Simulation summary

## Nb3Mn3C (I41md)
r²SCAN results
crystal density: 7.54 g/cm^3
energy relative to competing phases: -1 meV per atom
atomization energy per atom: 5.50 eV/atom
total density of states (TDOS) at E$_{F}$: 0.46 per eV per atom

## CaO$_{6}$Si$_{2}$V (C2/c, monoclinic)
r2SCAN+U results
crystal density: 3.57 g/cm^3
energy relative to competing phases: -10 meV per atom

## Cr$_{5}$Si (Cmmm, orthorhombic)
r²SCAN results
crystal density: 6.50 g/cm^3
energy relative to competing phases: 44 meV per atom
atomization energy per atom: 3.75 eV/atom
total density of states (TDOS) at E$_{F}$: 0.78 per eV per atom

## Nb$_{3}$Sb$_{2}$Te$_{5}$ (I$\bar{4}$3m, cubic)
r2SCAN+D4 results
crystal density: 8.05 g/cm^3
energy relative to competing phases: -14 meV per atom

## O$_{7}$Sc$_{3}$W (C222$_{1}$, orthorhombic)
r2SCAN+U results
crystal density: 5.69 g/cm^3
energy relative to competing phases: 76 meV per atom

## Cu4S3Br (Pmn21)
r²SCAN results
crystal density: 4.80 g/cm^3
energy relative to competing phases: 13 meV per atom
atomization energy per atom: 3.53 eV/atom
total density of states (TDOS) at E$_{F}$: 0.69 per eV per atom

## B$_{4}$Co$_{4}$MgSc (P4/mmm, tetragonal)
r²SCAN results
crystal density: 5.86 g/cm^3
energy relative to competing phases: 21 meV per atom
atomization energy per atom: 5.32 eV/atom
total density of states (TDOS) at E$_{F}$: 0.45 per eV per atom

## Al$_{8}$CaFe$_{4}$ (I4/mmm, tetragonal)
r²SCAN results
crystal density: 4.13 g/cm^3
energy relative to competing phases: -25 meV per atom
atomization energy per atom: 4.11 eV/atom
total density of states (TDOS) at E$_{F}$: 0.46 per eV per atom

## Mn2Se3 (C2/m)
r2SCAN+rVV10 results
crystal density: 5.45 g/cm^3
energy relative to competing phases: 6 meV per atom
atomization energy per atom: 3.78 eV/atom
total density of states (TDOS) at E$_{F}$: 0.27 per eV per atom

## B$_{4}$F$_{2}$O$_{6}$Sr (P$\bar{1}$, triclinic)
r²SCAN results
crystal density: 2.77 g/cm^3
energy relative to competing phases: 4 meV per atom
atomization energy per atom: 6.45 eV/atom

## GeO$_{6}$Si$_{2}$ (C2/c, monoclinic)
r²SCAN results
crystal density: 2.97 g/cm^3
energy relative to competing phases: 42 meV per atom
atomization energy per atom: 5.94 eV/atom

## thortveitite-type Sc2Ge2O7 (C2/m)
r²SCAN results
crystal density: 4.19 g/cm^3
energy relative to competing phases: 17 meV per atom
atomization energy per atom: 5.97 eV/atom

## yttrium indium oxide (P6$_{3}$/mmc, hexagonal)
r2SCAN+rVV10 results
crystal density: 5.96 g/cm^3
energy relative to competing phases: 28 meV per atom
atomization energy per atom: 6.00 eV/atom

## MnCo5Zn4 (P4/mmm)
r²SCAN results
crystal density: 8.45 g/cm^3
energy relative to competing phases: 116 meV per atom
atomization energy per atom: 3.25 eV/atom
total density of states (TDOS) at E$_{F}$: 0.54 per eV per atom

## EuHg$_{2}$Pd (Cmcm, orthorhombic)
r2SCAN+rVV10 results
crystal density: 12.17 g/cm^3
energy relative to competing phases: -24 meV per atom
atomization energy per atom: 2.69 eV/atom
total density of states (TDOS) at E$_{F}$: 0.58 per eV per atom

## Ga$_{5}$La$_{3}$O$_{14}$Ta (P321, trigonal)
r²SCAN results
crystal density: 6.31 g/cm^3
energy relative to competing phases: 73 meV per atom
atomization energy per atom: 5.92 eV/atom
total density of states (TDOS) at E$_{F}$: 0.14 per eV per atom